Simulation summary

With r²SCAN+rVV10, we obtain for KCo2As2 (I4/mmm) a crystal density of 5.44 g/cc, an energy relative to competing phases of -41 meV atom⁻¹, an E_coh of 3.78 eV per atom and a density of states at the Fermi level of 0.35 per eV per atom. With r²SCAN+rVV10, we obtain for rhombohedral Li3F2 (R-3m) a photon-energy span of the optically clear window above the lowest-lying plasmon mode of 7.64 eV, a width of the spectral range with hyperbolic behavior of 3.20 eV, a CIELAB chroma of 1, a lightness L* of 84, a CIE a* of 0.00 and a b* value of 1. With DFT (r2SCAN), we obtain for trigonal Lu3SeS2 (P-3m1) a relative width of the superconducting gap distribution on the Fermi surface (r2SCAN functional) of 54 %, an intrinsic coherence length ξ0 from r²SCAN of 82 nm, a clean-limit London penetration depth (r2SCAN) of 51 nm, a twice the first moment of the Eliashberg function α²F(ω) in r2SCAN of 174 meV² and an ω_log of 8.5 meV. With DFT (r2SCAN), we obtain for rhombohedral Ca2Cu17 (R-3m) a net magnetization of 0.0 μ_B/atom.